Simulation summary

* a free-standing (112) film of 8 cation layers cut from tetragonal (P42/nmc) HfO2, indexed on a 3.6 × 3.6 × 5.2 Å cell, with 3 × (O added as a peroxide) on each face per 36 Å² cell: r2SCAN on r2SCAN+rVV10 geometries (remark: not checked against measurements; it may have no barrier to the lower form; only metastable) γ_surf (mean of both faces, relative to the crystal and free O2 at 0 K) 2.24 J m⁻², energy with respect to the bulk monoclinic (P21/c) phase and isolated O2 at 0 K 782.6 meV per cation, oxygen adsorption energy E_ads per adatom in the peroxo configuration, with respect to the clean film and O2 (exothermic if negative) 0.306 eV, vacuum-level difference ΔE_vac between the two sides (absolute value) 0.01 eV
* unsupported (100) nanosheet comprising 6 cationic layers of orthorhombic Pca21-Hf0.5Zr0.5O2, polarization along the c axis, alternating Hf/Zr layers, coverage of 4 H2O per 26 Å² on each surface: one-shot HSE06 on r2SCAN+rVV10 orbitals and geometries (remark: the same calculation in r2SCAN+rVV10 missed its lab check) γ_surf (mean of both faces, relative to the crystal and free H2O at 0 K) -0.70 J m⁻², ΔE per adsorbed H2O with respect to the clean film (negative when adsorption is favored) -0.857 eV
* a free-standing (110) film of 10 cation layers cut from monoclinic (P21/c) ZrO2, bare: r2SCAN+rVV10 (remark: not checked against measurements) γ_surf (mean of both faces) 1.72 J m⁻², ΔE vs. bulk monoclinic (P21/c) 412.8 meV per cation, vacuum-level difference ΔE_vac between the two sides (absolute value) 0.00 eV
* Ru (P63/mmc), (30-32) surface, unreconstructed, terrace ending in a close pair of planes, vicinal to (10-11), second lowest-energy edge termination in PBEsol, whose least coordinated atom is Ru with 6 neighbours: r2SCAN+rVV10 on rescaled PBEsol geometries (remark: not checked against measurements; run without spin, though a magnetic state lies lower) γ_surf 3.82 J m⁻²
* a free-standing (101) film of 10 cation layers cut from rutile (P42/mnm) TiO2, bare: r2SCAN+rVV10 (remark: not checked against measurements) γ_surf (mean of both faces) 1.47 J m⁻², vacuum-level difference ΔE_vac between the two sides (absolute value) 0.00 eV
* Cu (Fm-3m), (13 11 -1) surface, unreconstructed, vicinal to (110): DFT-PBEsol (remark: not checked against measurements) γ_surf 1.93 J m⁻²
* a free-standing (001) film of 7 cation layers cut from α-PbO2-type (Pbcn) SnO2, indexed on a 4.7 × 5.7 × 5.2 Å cell, bare: PBEsol on r2SCAN+rVV10 geometries (remark: not checked against measurements) γ_surf (mean of both faces) 1.56 J m⁻², energy with the rutile-structured bulk (P42/mnm) taken as zero 418.1 meV per cation, bulk energy difference ΔE (parent crystal minus P42/mnm rutile) 42.4 meV per cation, vacuum-level difference ΔE_vac between the two sides (absolute value) 0.00 eV
* (112)-oriented ZrAl3 surface (I4/mmm, no. 139), outer planes as cut: Al2/Zr/Al/Al2 at depths of 0.0/0.6/0.7/1.3 Å, axes: 4.0 × 4.0 × 17.3 Å: optB88-vdW//rev-vdW-DF2 (remark: not checked against measurements) γ_surf (at mid-range chemical potentials) 1.36 J m⁻²
* free-standing GeO2(001) thin film (rutile, P42/mnm, 6 cation layers), uncovered surfaces: one-shot HSE06 on r2SCAN+rVV10 orbitals and geometries (remark: not checked against measurements) γ_surf (mean of both faces) 2.10 J m⁻², energy with the rutile-structured bulk (P42/mnm) taken as zero 848.7 meV per cation
* (100)-oriented Mo surface (Im-3m, no. 229), without surface reconstruction: LDA on rescaled PBEsol geometries (remark: not checked against measurements) γ_surf 3.70 J m⁻² [measured: Mo (bcc, Im-3m): mean surface energy = 2.2 J/m²]
* a free-standing (01-12) film of 8 cation layers cut from α (corundum, R-3c) Ga2O3, indexed on a 5.0 × 5.0 × 13.4 Å cell, with 1 H2O taken up on each face per 27 Å² cell: r2SCAN+rVV10 (remark: this method missed its lab check) γ_surf (mean of both faces, relative to the crystal and free H2O at 0 K) 0.84 J m⁻², ΔE per adsorbed H2O with respect to the clean film (negative when adsorption is favored) -1.568 eV
* free-standing (10-10)-cut membrane of corundum-structured Al2O3 (R-3c) comprising 12 cationic layers, Miller indices referred to a 4.8 × 4.8 × 13.0 Å cell, NH substituted for O, 3 per 62 Å² surface cell on each side: PBEsol on r2SCAN+rVV10 geometries (remark: not checked against measurements) γ_surf (mean of both faces, relative to the crystal and free NH3 and H2O at 0 K) 2.67 J m⁻², energy relative to the bulk α (corundum, R-3c) phase and free NH3 and H2O at 0 K 426.9 meV per cation, energy per O-to-NH exchange on the clean film by reaction with NH3 and loss of H2O (products minus reactants) 0.475 eV
* Mo3Al (Pm-3n), (210) surface, outer planes as cut: AlMo4/Mo/Al/Mo at depths of 0.0/0.6/1.1/1.7 Å: optB88-vdW//rev-vdW-DF2 (remark: not checked against measurements) γ_surf (at mid-range chemical potentials) 3.14 J m⁻²
* a free-standing (110) film of 3 cation layers cut from zinc blende (F-43m) ZnO, indexed on a 4.5 × 4.5 × 4.5 Å cell, bare: r2SCAN on r2SCAN+rVV10 geometries (remark: not checked against measurements) γ_surf (mean of both faces) 1.20 J m⁻², relative energy (bulk P63mc wurtzite taken as zero) 745.3 meV per cation, energy of the crystal that it was cut from relative to the bulk wurtzite (P63mc) phase 17.6 meV per cation, vacuum-level difference ΔE_vac between the two sides (absolute value) 0.00 eV
* NiAl (Pm-3m), (320) surface, unreconstructed, vicinal to (110), lowest-energy edge termination in PBEsol at midway chemical potentials, whose least coordinated atom is Al with 8 neighbours, with 0.5 more Al atoms per period than the crystal and its terraces would have: RPBE on rescaled PBEsol geometries (remark: not checked against measurements) γ_surf (chemical potentials midway between the pure elements' limits) 1.58 J m⁻²
* (10-10)-oriented NbSi2 surface (P6_422, no. 181), outer planes as cut: Nb2/Si/Si2/Nb at depths of 0.0/0.8/1.4/2.1 Å: RPBE//rev-vdW-DF2 (remark: not checked against measurements) γ_surf (at mid-range chemical potentials) 2.81 J m⁻²